DFT results

Crystal	Symmetry	experiment	Functional	Computed band-gap energy [eV]
Be2 Hg1 Te3	Cmc21	-	HSE06 with spin-orbit coupling	1.62
Cd1 In2 S6 Zr1	I41/amd	-	HSE06	1.72
Co2 Ta1 Te2	Pnma	-	HSE06	0.00
Ba1 Co5 F24 Mn3 Pb3	P1	-	HSE06	4.66
La1 Mo2 O9 Sb1	C2/c	-	r²SCAN	3.53
B2 Mg1 O6 Pb1	R-3	-	HSE06	3.58
B6 Cu1 Si1	Cmce	-	HSE06	1.63
Bi1 In1 La1	P4/nmm	-	r²SCAN+rVV10	0.00
C18 Nb13 Yb6	R-3	-	LDA	0.00
CuMg12Zn3Te16	I-43m	-	r²SCAN+rVV10	0.00
B1 La1 O3	R-3c	-	HSE06	6.31
LiCa2ICl4	P-1	-	r²SCAN+rVV10	5.33
hexagonal InGaO3	-	InGaO3 (β-Ga2O3 type, C2/m): band gap = 3.3 eV (approximate)	HSE06	3.31
ReIr	P-6m2	-	r²SCAN	0.00
Ge3 Rh2 Te3	P-1	-	HSE06	0.00
Ge16 O47 Te1 Ti8	P1	-	HSE06	2.65
Mg8Al11Sn8As27	I-4	-	r²SCAN+rVV10	0.40
CsCa3BiTi3Ta2O16	P-1	-	HSE06	3.18
Hf2 N2 Po1	I4/mmm	-	HSE06	0.00
Al2 Rb1 Sb1 Te2	P-4m2	-	HSE06+D3	1.80
TiMo3N3	Pm-3m	-	r²SCAN	0.00
Na3Y4AgSe4S4	C2/m	-	HSE06	2.58
zinc-blende InN	-	band gap = 0.61 eV (zincblende, direct)	HSE06	0.50
YVO4	I41/amd	band gap = 3.7 eV (host lattice of activated phosphor)	DD-RSH-CAM with spin-orbit coupling	6.11